We ran HSE06 on Mg4Cd2S5Se (P3m1, #156) and found that its calculated smallest valence-to-conduction band gap at the same k-point is 2.283 eV and its hole effective mass (harmonic mean over directions) is 0.498 mₑ.
When TiBi2CaO6 (R3, #146) (at 8 GPa) is calculated with RS-DDH, the calculated smallest valence-to-conduction band gap at the same k-point is 4.268 eV and the median optical excitation energy is 7.574 eV.
We ran HSE06 on InCs2F5 (P4/mmm, #123) (-0.75% biaxial strain in the (001) plane) and found that its calculated smallest valence-to-conduction band gap at the same k-point is 7.048 eV.
When C4H10N2O2 (Pnma) (-0.8% biaxial strain in the (100) plane) is calculated with rVV10, the calculated smallest valence-to-conduction band gap at the same k-point is 4.188 eV.
When CdLi2Te2 (P21/m, #11) is calculated with HSE06, the calculated smallest valence-to-conduction band gap at the same k-point is 1.279 eV.
We ran PBEsol+D3(BJ) on Mg6Te5Se (C2/m) (+3.6% shear strain between [001] and [010]) and found that its calculated smallest valence-to-conduction band gap at the same k-point is 0.511 eV.
We ran GW (G0W0 from HSE06) on dirubidium hexafluoromanganate (Rb2MnF6) (P63mc, #186) (spins alternating (0001) planes) and found that its calculated smallest valence-to-conduction band gap at the same k-point is 8.304 eV.
We ran HSE06+D3 on C22H10Cl4N2 (P-1, #2) (at 3 GPa) and found that its calculated smallest valence-to-conduction band gap at the same k-point is 2.043 eV.
When ZnCa4O5 (I4, #79) (+1% biaxial strain in the (001) plane) is calculated with HSE06, the calculated smallest valence-to-conduction band gap at the same k-point is 4.706 eV, the strain energy is 1.824 meV/atom and the mean in-plane stress σ∥ (positive = tensile) is 2.415 GPa.
We ran r2SCAN+rVV10 on hafnium(II) chloride (HfCl2) (Fmm2, #42) (on the lattice of TiCl2) and found that its calculated smallest valence-to-conduction band gap at the same k-point is 1.809 eV.
We ran GW (G0W0 from r2SCAN) on Ga5N3O3 (Pmm2, #25) and found that its calculated smallest valence-to-conduction band gap at the same k-point is 3.489 eV.
When Au2SrSiS4 (I222, #23) is calculated with TASK, the calculated smallest valence-to-conduction band gap at the same k-point is 3.208 eV.